First-principles data

Crystal & Space group & Case & Method & Remark & Result \\
\hline
β-Ga2O3 & C2/m & S on O's site, threefold (two octahedral Ga neighbors) O site, charge +2, S relaxed off the site, no free-carrier scattering, 1e20 defects/cm³ & r2SCAN + T-matrix and Boltzmann transport & this method missed its lab check on dopants that give free carriers; the defect's scattering is probably a little low & average rate of phonon scattering by defects at 1.5 THz from bond-stiffness changes alone 4.4 ns⁻¹; average rate of phonon scattering by defects at 2 THz from bond-stiffness changes alone 18 ns⁻¹; average rate of phonon scattering by defects at 3 THz from bond-stiffness changes alone 93 ns⁻¹; average rate of phonon scattering by defects at 4 THz from bond-stiffness changes alone 110 ns⁻¹; average rate of phonon scattering by defects at 6 THz from bond-stiffness changes alone 130 ns⁻¹ \\
hexagonal gallium nitride & - & Cr dopant on a Ga site, charge state 0, 3 unpaired spins, defect concentration 1e20 cm⁻³ & r2SCAN + T-matrix and Boltzmann transport & this method missed its lab check; leaves out scattering by the defect's spin or reorientation & average rate of phonon scattering by defects at 1 THz from bond-stiffness changes alone 0.37 ns⁻¹; average rate of phonon scattering by defects at 1.5 THz from bond-stiffness changes alone 2.3 ns⁻¹; average rate of phonon scattering by defects at 2 THz from bond-stiffness changes alone 9.4 ns⁻¹; average rate of phonon scattering by defects at 3 THz from bond-stiffness changes alone 67 ns⁻¹; average rate of phonon scattering by defects at 4 THz from bond-stiffness changes alone 48 ns⁻¹; average rate of phonon scattering by defects at 6 THz from bond-stiffness changes alone 19 ns⁻¹ \\
zinc-blende indium phosphide & - & W dopant on an In site, neutral charge state, 1 unpaired electron, defect concentration 1 × 10²⁰ cm⁻³ & r2SCAN + T-matrix and Boltzmann transport & this method missed its lab check; leaves out scattering by the defect's spin or reorientation; sensitive to a small gap between the defect's levels & average rate of phonon scattering by defects at 0.5 THz from bond-stiffness changes alone 0.034 ns⁻¹; average rate of phonon scattering by defects at 1 THz from bond-stiffness changes alone 0.79 ns⁻¹; average rate of phonon scattering by defects at 1.5 THz from bond-stiffness changes alone 16 ns⁻¹; average rate of phonon scattering by defects at 2 THz from bond-stiffness changes alone 65 ns⁻¹; average rate of phonon scattering by defects at 3 THz from bond-stiffness changes alone 53 ns⁻¹ \\
ZnInGaO4 (indium gallium zinc oxide) & R3m & P dopant on an O site, ordered crystal model, O site in a 3 Ga/1 Zn coordination shell, off-centre relaxation of P, defect charge q = +1, N_def = 1×10^20 cm^-3, phonon-electron scattering omitted & r2SCAN + T-matrix and Boltzmann transport & this method missed its lab check on dopants that give free carriers; the defect's scattering is probably a little low; the real, disordered material conducts heat much less well & average rate of phonon scattering by defects at 0.5 THz from bond-stiffness changes alone 0.051 ns⁻¹; average rate of phonon scattering by defects at 1 THz from bond-stiffness changes alone 0.95 ns⁻¹ \\
beta-silicon nitride & - & Fe in an interstitial position, 1 × 10^20 defects per cm^3, each with charge +2 and 4 unpaired electrons, no phonon scattering by free carriers & r2SCAN + T-matrix and Boltzmann transport & this method missed its lab check on dopants that give free carriers; the defect's scattering is probably a little low; leaves out scattering by the defect's spin or reorientation; this method makes the pure crystal's conductivity far too high; rough, as an atom is too loosely held to be harmonic & average rate of phonon scattering by defects at 2 THz from bond-stiffness changes alone 0.59 ns⁻¹; average rate of phonon scattering by defects at 3 THz from bond-stiffness changes alone 7.4 ns⁻¹; average rate of phonon scattering by defects at 4 THz from bond-stiffness changes alone 7.7 ns⁻¹; average rate of phonon scattering by defects at 6 THz from bond-stiffness changes alone 40 ns⁻¹; average rate of phonon scattering by defects at 8 THz from bond-stiffness changes alone 60 ns⁻¹; average rate of phonon scattering by defects at 12 THz from bond-stiffness changes alone 60 ns⁻¹ \\
wurtzite InN & P63mc & V on In's site, charge +2, no free-carrier scattering, 1e20 defects/cm³ & HSE06 (partly with r2SCAN force constants) + T-matrix and Boltzmann transport & the same calculation in r2SCAN missed its lab check on dopants that give free carriers; the defect's scattering is probably a little low; the change in the bonds probably reaches beyond the atoms calculated; from a small supercell, whose images affect the defect strongly & average rate of phonon scattering by defects at 0.5 THz from bond-stiffness changes alone 0.0086 ns⁻¹; average rate of phonon scattering by defects at 1 THz from bond-stiffness changes alone 0.17 ns⁻¹; average rate of phonon scattering by defects at 1.5 THz from bond-stiffness changes alone 1.1 ns⁻¹; average rate of phonon scattering by defects at 2 THz from bond-stiffness changes alone 4.8 ns⁻¹; average rate of phonon scattering by defects at 3 THz from bond-stiffness changes alone 42 ns⁻¹; average rate of phonon scattering by defects at 4 THz from bond-stiffness changes alone 66 ns⁻¹ \\
germanium-I & - & substitutional Ta atom, q = +1, Ta relaxed into a vacancy–Ta_i-like complex, phonon–electron scattering omitted, n_def = 1 × 10^20 cm^-3 & r2SCAN + T-matrix and Boltzmann transport & this method missed its lab check on dopants that give free carriers & average rate of phonon scattering by defects at 0.5 THz from bond-stiffness changes alone 0.070 ns⁻¹; average rate of phonon scattering by defects at 1 THz from bond-stiffness changes alone 1.2 ns⁻¹; average rate of phonon scattering by defects at 1.5 THz from bond-stiffness changes alone 13 ns⁻¹; average rate of phonon scattering by defects at 2 THz from bond-stiffness changes alone 73 ns⁻¹; average rate of phonon scattering by defects at 3 THz from bond-stiffness changes alone 140 ns⁻¹; average rate of phonon scattering by defects at 4 THz from bond-stiffness changes alone 170 ns⁻¹ \\